Computed values

When orthorhombic Sn9Si3O16 [C222] (+1.5% biaxial strain in the (001) plane) is calculated with r²SCAN, the maximum distance from Si to its first-shell neighbors is 1.869 Å and the relative change in the (001) interplanar spacing is -0.532 %. We ran PET-MAD-S 1.6 (machine-learned potential) on rhombohedral MoNbCSi [R3m] (-3.6% biaxial strain in the (11-20) plane, other dimensions held) and found that its strain energy E_s is 59.80 meV per atom and its mean in-plane stress σ_∥ (positive = tensile) is -21.03 GPa. When tetragonal HfZrSr2O6 [P4/mmm] (on the lattice of Sr2ZrTiO6) is calculated with GGA-PBE, the mean NN distance is 2.196 Å and the mean Hf-site bond distance (CN = 6) is 2.030 Å. When Sb2Se2Te [R-3m] is calculated with rev-vdW-DF2, the unit-cell edge length a is 4.151 Å, the unit cell dimension c is 28.98 Å, the density ρ is 6.096 g/cm³ and the mean NN distance is 2.903 Å. As measured, Sb2Se2Te (R-3m) has a = 4.105 Å (tetradymite type). When Sn2GeC [P-4m2] (+2% biaxial strain in the (001) plane) is calculated with revPBE (remark: doubtful), the density of states within about 0.2 eV of the Fermi energy is 0.107 states/eV per atom. We ran GGA-PBE on PdNiGe2 [P21/m] (on the lattice of PdNiSi2) and found that its density of states within about 0.2 eV of the Fermi energy is 0.312 states/eV per atom. We ran DFT-LDA on rhombohedral InScN2 [R-3m] (remark: doubtful: it includes the strain energy of another functional's geometry) and found that its formation energy from the elements is -1.12 eV atom⁻¹. When orthorhombic Ru2CaBaO6 [Imm2] is calculated with r²SCAN (remark: doubtful: it includes the strain energy of another functional's geometry), the formation energy from the elements is -1.98 eV atom⁻¹. We ran bond-order (force field) on orthorhombic Cd3Se2Te [Cmc21] (-2% biaxial strain in the (010) plane) and found that its strain energy E_s is 5.772 meV per atom and its mean in-plane stress σ_∥ (positive = tensile) is -1.606 GPa. We ran SevenNet-l3i5 (machine-learned potential) on Al5Sb4As [R3m] and found that its Voigt–Reuss–Hill shear modulus is 17.92 GPa, its Hill-averaged Young's modulus is 48.08 GPa, its elastic stiffness c11 is 73.88 GPa, its elastic stiffness c12 is 36.78 GPa, its elastic stiffness c13 is 37.23 GPa and its elastic stiffness c33 is 86.41 GPa. We ran DFT-LDA on rhombohedral CdMgSe2 [R3m] (on the lattice of MgZnSe2) (remark: without LO-TO splitting) and found that its top zone-centre optical mode is 345 cm⁻¹. We ran GGA-PBE on monoclinic Zn4S3Te [Cm] and found that its volume per atom is 22.4 Å3/atom. When a sheet of Mo3WS8 (+0.8% biaxial strain in its plane) is calculated with HSE06@PBE, the E_vac − E_VBM is 6.04 eV. We ran SevenNet-0 (machine-learned potential) on BaSrZr2O6 [Fm-3m] (remark: without LO-TO splitting) and found that its top zone-centre optical mode is 804 cm⁻¹. When monoclinic RhMnB2P2 [Pm] is calculated with r²SCAN (remark: doubtful: it includes the strain energy of another functional's geometry), the formation energy from the elements is -0.10 eV atom⁻¹. We ran PET-OMAD-S (machine-learned potential) on AlB2P2As [I-4m2] and found that its formation energy from the elements is -0.18 eV atom⁻¹.